Calculations on Y4IrAu3 (space group P4/mmm) with r2SCAN yield an elastic constant (C11) of 142 GPa, an elastic constant (C12) of 87.2 GPa, an elastic constant (C13) of 82.2 GPa, an elastic constant (C33) of 140 GPa, an elastic constant (C44) of 37.8 GPa and an elastic constant (C66) of 37.1 GPa.

With r2SCAN, we obtain for Ag7Au3 (space group C2/m, monoclinic) an elastic constant (C11) of 168 GPa, an elastic constant (C12) of 105 GPa, an elastic constant (C13) of 81.7 GPa, an elastic constant (C22) of 143 GPa, an elastic constant (C23) of 103 GPa and an elastic constant (C33) of 167 GPa.

Calculations on CaPtGeSi (space group Cmcm, orthorhombic) with r2SCAN yield an elastic constant (C44) of 46.0 GPa, an elastic constant (C55) of 33.9 GPa and an elastic constant (C66) of 26.6 GPa.

With r2SCAN, we obtain for CrTi2Te4 (space group C2/m, monoclinic) an elastic constant (C46) of 1.2 GPa.

With r2SCAN, we obtain for CaMg3Ga4 (space group P4/mmm, tetragonal) an elastic constant (C11) of 85.0 GPa, an elastic constant (C12) of 17.9 GPa, an elastic constant (C13) of 44.4 GPa, an elastic constant (C33) of 63.6 GPa, an elastic constant (C44) of 25.5 GPa and an elastic constant (C66) of 15.0 GPa.

With r2SCAN, we obtain for Ni4Pd3Pt2 (space group C2/m, monoclinic) an elastic constant (C46) of -14.1 GPa.

With r²SCAN+rVV10, we obtain for BiAuCl6 (space group P-1) an elastic constant (C44) of 8.1 GPa, an elastic constant (C55) of 5.5 GPa, an elastic constant (C66) of 15.8 GPa, an elastic constant (C14) of -1.4 GPa, an elastic constant (C15) of 1.0 GPa and an elastic constant (C16) of -1.2 GPa.

With r2SCAN, we obtain for La3ON2 (space group P-3m1) an elastic constant (C11) of 222 GPa, an elastic constant (C12) of 84.9 GPa, an elastic constant (C13) of 86.5 GPa, an elastic constant (C33) of 206 GPa, an elastic constant (C44) of 69.3 GPa and an elastic constant (C14) of 4.3 GPa.

With r²SCAN+rVV10, we obtain for Cu(C3H4O3N)2·2H2O (space group P-1, triclinic) an elastic constant (C45) of 3.7 GPa, an elastic constant (C46) of -0.1 GPa and an elastic constant (C56) of 0.5 GPa.

With r2SCAN, we obtain for BaRuGe2 (space group P2_1/m, monoclinic) (remark: elastically unstable) an elastic constant (C46) of -3.7 GPa.

Calculations on SrAg3Al2 (space group Cmcm, orthorhombic) with r2SCAN yield an elastic constant (C11) of 88.2 GPa, an elastic constant (C12) of 44.3 GPa, an elastic constant (C13) of 33.5 GPa, an elastic constant (C22) of 111 GPa, an elastic constant (C23) of 47.3 GPa and an elastic constant (C33) of 129 GPa.

Calculations on shandite-type Ni3Sn2S2 (space group R-3m, rhombohedral) with r2SCAN yield an elastic constant (C11) of 117 GPa, an elastic constant (C12) of 53.5 GPa, an elastic constant (C13) of 59.2 GPa, an elastic constant (C33) of 181 GPa, an elastic constant (C44) of 47.0 GPa and an elastic constant (C14) of -5.2 GPa.

With r2SCAN, we obtain for Mo2Ru5SiB2 (space group P4/mbm) an elastic constant (C11) of 546 GPa, an elastic constant (C12) of 218 GPa, an elastic constant (C13) of 178 GPa, an elastic constant (C33) of 611 GPa, an elastic constant (C44) of 198 GPa and an elastic constant (C66) of 150 GPa.

With r²SCAN+rVV10, we obtain for C7H6CuMo2N4O7 (space group P-1) an elastic constant (C44) of 17.4 GPa, an elastic constant (C55) of 36.8 GPa, an elastic constant (C66) of 20.5 GPa, an elastic constant (C14) of -3.2 GPa, an elastic constant (C15) of -18.0 GPa and an elastic constant (C16) of 4.7 GPa.

Calculations on La8Cu7O19 (space group C2/c, monoclinic) with r2SCAN yield an elastic constant (C44) of 61.0 GPa, an elastic constant (C55) of 57.7 GPa, an elastic constant (C66) of 53.7 GPa, an elastic constant (C15) of -6.5 GPa, an elastic constant (C25) of -0.5 GPa and an elastic constant (C35) of 8.0 GPa.

Calculations on La2InAl5 (space group Amm2) with r2SCAN yield an elastic constant (C11) of 148 GPa, an elastic constant (C12) of 37.1 GPa, an elastic constant (C13) of 37.4 GPa, an elastic constant (C22) of 102 GPa, an elastic constant (C23) of 41.0 GPa and an elastic constant (C33) of 96.9 GPa.